First-principles data

At the PBEsol ΔSCF on r²SCAN geometries level, Cl on Se's site in zinc-blende ZnSe (F-43m) (charge +1, atom: Zn with 3 Se at 2.41 Å and 1 Cl at 2.63 Å, 2.6 Å from the defect) (remark: such values missed their lab check, which had only other elements) shows a core-level Zn 2p binding-energy shift (relative to the perfect crystal) of 0.64 eV. According to r²SCAN ΔSCF, the (Zn_Ga–V_P) defect complex in gallium monophosphide (GaP) (charge 0, atom: Zn with 3 P at 2.29 Å, part of the defect) (remark: such values missed their lab check, which had only other elements; one k-point can split like atoms by about 0.3 eV) has a core-level Zn 2p binding-energy shift (relative to Zn on Ga's site at charge -1) of 0.89 eV, an initial-state part of the Zn 2p shift (relative to Zn on Ga's site at charge -1) of 0.73 eV and a final-state (screening) part of the Zn 2p shift (relative to Zn on Ga's site at charge -1) of 0.16 eV. At the r²SCAN ΔSCF level, a Zn atom (with a share of the trapped electrons; neighbours O at 2.01, 2.14 and 2.19 Å; nearest metal Zn at 2.46 Å; 1.97 Å from the defect) at an O vacancy (charge 0; the missing O was bonded to 4 Zn; nearest metals Zn at 1.7 Å, Zn at 1.8 Å, Zn at 2.0 Å, Zn at 3.1 Å and Zn at 3.3 Å) in amorphous Ga-Zn-O with Ga:Zn = 1:2 (remark: not checked against measurements; a learned potential made the glass) shows a core-level Zn 2p binding-energy shift (relative to its element's mean in the defect-free film) of -0.05 eV. According to r²SCAN ΔSCF, a Zn atom (neighbours O at 1.95, 1.97 and 1.98 Å; H at 1.66 Å; nearest metal Zn at 2.92 Å; 1.66 Å from the defect) at an O vacancy with one H 2.6 Å away (charge +1; as H on metal; the missing O was bonded to 1 In and 3 Zn; the metals nearest to the vacant site are Zn at 2.4 Å, Zn at 2.6 Å, Zn at 2.7 Å, In at 2.9 Å and Zn at 3.1 Å) in amorphous In-Zn oxide (In:Zn = 1:5) (remark: not checked against measurements; a learned potential made the glass; includes a lasting rearrangement of the glass; without the cell's charged background, about 0.2 eV higher per unit of positive charge) has a core-level Zn 2p binding-energy shift (relative to its element's mean in the defect-free film) of 0.47 eV. According to LAK ΔSCF on r²SCAN geometries, a Zn atom (with a share of the trapped electrons; neighbours O at 1.89, 1.98 and 2.48 Å; nearest metal Ga at 2.30 Å; 4.29 Å from the defect) at an O vacancy holding one H (charge -1; as H on metal; the missing O was bonded to 3 Ga; nearest metals Ga at 1.5 Å, Ga at 2.0 Å, Zn at 2.7 Å, Ga at 2.8 Å and Zn at 3.4 Å) in amorphous Ga-Zn-O with Ga:Zn = 2:1 (remark: not checked against measurements; a learned potential made the glass; metals trap two of the electrons; without the cell's charged background, about 0.2 eV higher per unit of positive charge) has a core-level Zn 2p binding-energy shift (relative to its element's mean in the defect-free film) of -0.47 eV. According to LAK ΔSCF on r²SCAN geometries, the metal atom (of those within 4 Å) whose 1s level changes most at an O vacancy (charge +2) in amorphous InGaZnO4 (remark: not checked against measurements; a learned potential made the glass; without the cell's charged background, about 0.2 eV higher per unit of positive charge; some sites include a lasting rearrangement of the glass) has a core-level Zn 2p binding-energy shift (relative to its element's mean in the defect-free film, mean over the 23 sites where it's bonded to 4 O) of 0.36 eV. According to r²SCAN ΔSCF, a Zn atom (neighbours O at 1.90, 2.03, 2.04 and 2.05 Å; nearest metal Zn at 2.79 Å; 3.89 Å from the defect) at interstitial H (charge +1; as a hydroxyl; nearest metals Ga at 2.4 Å, Zn at 2.6 Å, Ga at 3.2 Å, Zn at 3.4 Å and Zn at 3.6 Å) in amorphous Ga-Zn-O with Ga:Zn = 1:1 (remark: not checked against measurements; a learned potential made the glass; includes a lasting rearrangement of the glass; without the cell's charged background, about 0.2 eV higher per unit of positive charge) has a core-level Zn 2p binding-energy shift (relative to its element's mean in the defect-free film) of 0.02 eV. According to LAK ΔSCF on r²SCAN geometries, a Zn atom (neighbours O at 1.91, 1.93, 2.01 and 2.01 Å; nearest metal Zn at 2.77 Å; 2.27 Å from the defect) at interstitial H (charge +1; as a hydroxyl; nearest metals Zn at 2.3 Å, Zn at 2.5 Å, Zn at 2.5 Å, Zn at 2.6 Å and Zn at 2.7 Å) in amorphous Ga-Zn oxide (Ga:Zn = 1:5) (remark: not checked against measurements; a learned potential made the glass; without the cell's charged background, about 0.2 eV higher per unit of positive charge) has a core-level Zn 2p binding-energy shift (relative to its element's mean in the defect-free film) of -0.17 eV. According to HSE06 ΔSCF on r²SCAN geometries, a Zn atom (neighbours O at 1.92, 2.00, 2.05 and 2.07 Å; nearest metal Ga at 2.95 Å; 2.9 Å from the defect) at interstitial H (charge +1; as a hydroxyl; nearest metals Zn at 2.5 Å, Ga at 2.6 Å, In at 2.6 Å, Ga at 2.8 Å and Ga at 2.8 Å) in amorphous multicomponent oxide with In, Ga and Zn cations in a mole ratio of 1:4:1 (remark: not checked against measurements; a learned potential made the glass; includes a lasting rearrangement of the glass; without the cell's charged background, about 0.2 eV higher per unit of positive charge) has a core-level Zn 2p binding-energy shift (relative to its element's mean in the defect-free film) of 0.58 eV. According to HSE06 ΔSCF on r²SCAN geometries, a Zn atom (neighbours O at 1.92, 1.96 and 1.97 Å; H at 1.64 Å; nearest metal Zn at 2.71 Å; 1.64 Å from the defect) at interstitial H (charge -1; as H on metal; nearest metals Zn at 1.6 Å, In at 1.9 Å, Zn at 2.2 Å, In at 3.2 Å and In at 3.2 Å) in amorphous In-Zn-O with In:Zn = 1:1 (remark: not checked against measurements; a learned potential made the glass; usually not the lowest form at this charge; without the cell's charged background, about 0.2 eV higher per unit of positive charge) has a core-level Zn 2p binding-energy shift (relative to its element's mean in the defect-free film) of 0.06 eV. At the LAK ΔSCF on r²SCAN geometries level, a Zn atom (neighbours O at 1.96, 2.07, 2.14 and 2.16 Å; H at 1.82 Å; nearest metal Zn at 2.96 Å; 1.82 Å from the defect) at two interstitial H from a split H2 (charge 0; as one H on metal and a hydroxyl; the metals nearest to either H are Zn at 1.8 Å, In at 2.0 Å, Zn at 2.5 Å, In at 2.6 Å and In at 2.6 Å) in amorphous In-Zn-O with In:Zn = 2:1 (remark: not checked against measurements; a learned potential made the glass) shows a core-level Zn 2p binding-energy shift (relative to its element's mean in the defect-free film) of 0.14 eV. At the LAK ΔSCF on r²SCAN geometries level, a Zn atom (neighbours O at 1.98, 1.99, 2.01 and 2.01 Å; nearest metal Ga at 3.29 Å; 2.78 Å from the defect) at interstitial H (charge +1; as a hydroxyl; nearest metals Ga at 2.5 Å, In at 2.7 Å, Zn at 2.8 Å, Ga at 3.1 Å and In at 3.1 Å) in amorphous multicomponent oxide with In, Ga and Zn cations in a mole ratio of 3:2:1 (remark: not checked against measurements; a learned potential made the glass; includes a lasting rearrangement of the glass; without the cell's charged background, about 0.2 eV higher per unit of positive charge) shows a core-level Zn 2p binding-energy shift (relative to its element's mean in the defect-free film) of 0.30 eV.